r2SCAN+U predicts that In2GaVO6 (R3, no. 146) has a main component Vzz of the EFG tensor at Ga of 1.47 ×10²¹ V/m², a quadrupole asymmetry parameter for gallium of 0.00, a magnitude of e²qQ/h at the Ga site of 6.09 MHz, a frequency of the uppermost Ga NQR line of 3.05 MHz, a main component Vzz of the EFG tensor at V of 8.43 ×10²¹ V/m² and a quadrupole asymmetry parameter for vanadium of 0.01.
r2SCAN meta-GGA predicts that Hf2AgN (Cmcm, no. 63) has a mean Bader charge on hafnium atoms of 1.54 e, a mean Bader charge on silver atoms of -1.06 e and a mean Bader charge on nitrogen atoms of -2.03 e.
Measurements on FeWO4 (P2/c) find a refractive index of 2.305 (ferberite, single listed value for biaxial crystal). r2SCAN+U shifted to the HSE06 gap gives ferberite (FeWO4) a refractive index extrapolated to infinite wavelength of 2.31, a high-frequency relative permittivity of 5.36, a real part of the complex refractive index at 589 nm of 2.46, an optical anisotropy Δn in the long-wavelength limit of 0.162, a Δn(589 nm) of 0.202 and a photon energy hν at the 1 per micron onset of direct absorption of 2.45 eV.
r2SCAN meta-GGA gives AuCrGeSe3 (Cmcm, no. 63) an E_hull of 81 meV/atom, a cohesive energy per atom of 3.46 eV atom⁻¹, a volumetric mass density of 7.17 g cm⁻³ and a formation enthalpy with spin-orbit coupling of -0.394 eV atom⁻¹.